According to DFT-r2SCAN, Sc5Pd4Au in P4/mmm has a lattice constant a of 3.287 Å, a lattice constant c of 16.84 Å, a density of 7.736 g/cm³, a mean distance to the nearest neighbour of 2.862 Å and a shortest distance between two atoms of 2.854 Å.

According to DFT-r2SCAN, an antimony substitutional on silicon in Rh4YSi2 in P4_2/mnm, no. 136 (substituted fraction x = 1/8) has a lattice constant a of 7.650 Å, a lattice constant c of 3.768 Å, a mean distance from the doped site to its 6 nearest neighbours of 2.573 Å and a change in volume per atom of 2.415 %.

At the DFT-r2SCAN level, Sn substituting for Mg (next to 2 Au, 4 Mg and 6 Pt) in Mg6Pt5Au in P2/m (1 in 12) shows a lattice constant a of 4.680 Å, a lattice constant b of 5.958 Å, a lattice constant c of 6.942 Å, a mean distance from the doped site to its 12 nearest neighbours of 2.862 Å and a change in volume per atom of 1.535 %.

According to DFT-HSE06, RbCa2Cl5 in Immm has a lattice constant a of 4.275 Å, a lattice constant b of 7.020 Å, a lattice constant c of 14.78 Å, a density of 2.568 g/cm³, a mean distance to the nearest neighbour of 2.869 Å and a shortest distance between two atoms of 2.712 Å.

According to DFT-r2SCAN, a manganese substitutional on vanadium in L12 Pt3V (substituted fraction x = 1/8) has a lattice constant a of 3.898 Å, a mean distance from the doped site to its 12 nearest neighbours of 2.778 Å and a change in volume per atom of -0.056 %.

At the DFT-r2SCAN level, a silver substitutional on calcium in orthorhombic CaGe2O5 (substituted fraction x = 1/4) shows a lattice constant a of 7.358 Å, a lattice constant b of 8.224 Å, a lattice constant c of 5.742 Å, a mean distance from the doped site to its 8 nearest neighbours of 2.463 Å and a change in volume per atom of 0.089 %.

At the DFT-PBEsol level, Cu5Ni3 in Cmmm, no. 65 shows a lattice constant a of 7.026 Å, a lattice constant b of 7.045 Å, a lattice constant c of 3.522 Å, a density of 9.407 g/cm³, a mean distance to the nearest neighbour of 2.478 Å and a mean distance from Cu to its 12 nearest neighbours of 2.490 Å.

At the DFT-PBEsol level, Cu2Ni3Co in P-3m1, no. 164 shows a lattice constant a of 4.934 Å, a lattice constant c of 6.083 Å, a density of 9.376 g/cm³, a mean distance to the nearest neighbour of 2.427 Å and a shortest distance between two atoms of 2.407 Å.

According to DFT-r2SCAN, a chlorine substitutional on sulfur (site 5 of 5) in Zn4Cd4S5Te3 in P3m1, no. 156 (substituted fraction x = 1/15) has a lattice constant a of 4.219 Å, a lattice constant c of 27.32 Å, a mean distance from the doped site to its 4 nearest neighbours of 2.949 Å and a change in volume per atom of 2.059 %.

At the DFT-r2SCAN level, OsBa2HO6 in Cm, no. 8 (remark: not the ground state) shows a lattice constant a of 8.006 Å, a lattice constant b of 9.055 Å and a lattice constant c of 5.479 Å.

According to DFT-r2SCAN, InZnCa in P31m, no. 157 has a lattice constant a of 7.407 Å and a lattice constant c of 4.537 Å.

According to DFT-r2SCAN, a chlorine substitutional on sulfur (site 1 of 3) in a sheet of ordered ZrS1.5Se0.5 (substituted fraction x = 1/18) has a lattice constant a of 3.710 Å, a lattice constant b of 6.432 Å, a height between the outermost atoms of 3.137 Å, a mean distance from the doped site to its 3 nearest neighbours of 2.731 Å and a change in area per atom of -0.494 %.

At the DFT-r2SCAN level, an aluminum substitutional on tin (next to 4 Ge) in ordered Sn0.5Ge0.5 in R-3m, no. 166 (substituted fraction x = 1/16) shows a lattice constant a of 4.302 Å, a lattice constant c of 42.65 Å, a mean distance from the doped site to its 4 nearest neighbours of 2.506 Å and a change in volume per atom of -1.712 %.

At the r2SCAN+rVV10 level, an antimony substitutional on selenium (site 2 of 3) in ordered GeS0.25Se0.75 in Pc, no. 7 (substituted fraction x = 1/12) shows a lattice constant a of 5.925 Å, a lattice constant b of 10.81 Å, a lattice constant c of 5.915 Å, a mean distance from the doped site to its 3 nearest neighbours of 2.703 Å and a change in volume per atom of 0.401 %.

At the DFT-r2SCAN level, a hafnium substitutional on zirconium in Ag3Zr3S8 in R-3m, no. 166 (substituted fraction x = 1/6) shows a lattice constant a of 7.589 Å, a lattice constant c of 18.84 Å, a mean distance from the doped site to its 6 nearest neighbours of 2.551 Å and a change in volume per atom of -0.157 %.

At the DFT-r2SCAN level, a sheet of VCdI4 shows a lattice constant a of 4.194 Å, a lattice constant b of 7.314 Å and a height between the outermost atoms of 3.355 Å.